Simulation summary

compound; case; method; remark; result
freestanding (010)-oriented ZrO₂ thin film 6 cation layers thick, cut from the ferroelectric orthorhombic Pca2_1 phase; polar c axis, coverage of 1 HF per 27 Å² on each face; r²SCAN+rVV10; not checked against measurements; "polar displacement in the film's middle as a share of the bulk's (along the bulk's direction) 111 %; polar displacement of the cations relative to the anions in the film's middle (in-plane magnitude) 0.320 Å; polar displacement of the cations relative to the anions in the film's middle (out-of-plane magnitude) 0.000 Å"
freestanding (101)-oriented HfO₂ thin film 8 cation layers thick, cut from the ferroelectric orthorhombic Pca2_1 phase; polar c axis, +3% in-plane biaxial strain, 1 OH⁻ on the P+ face and 1 H⁺ on the P− face per 39 Å²; r²SCAN+rVV10; not checked against measurements; "polar displacement in the film's middle as a share of the bulk's (along the bulk's direction) 106 %; polar displacement of the cations relative to the anions in the film's middle (in-plane magnitude) 0.178 Å; polar displacement of the cations relative to the anions in the film's middle (toward the positive face) 0.204 Å"
freestanding (011)-oriented Hf₀.₅Zr₀.₅O₂ thin film 6 cation layers thick, cut from the ferroelectric orthorhombic Pca2_1 phase; c as the polar axis, Hf layers alternating with Zr layers, 37 Å² surface cell with 3 H₂O added to each side and 1 H⁺ removed from the positive side and placed on the negative side; r²SCAN+rVV10; not checked against measurements; "polar displacement in the film's middle as a share of the bulk's (along the bulk's direction) 107 %; polar displacement of the cations relative to the anions in the film's middle (in-plane magnitude) 0.208 Å; polar displacement of the cations relative to the anions in the film's middle (toward the positive face) 0.227 Å"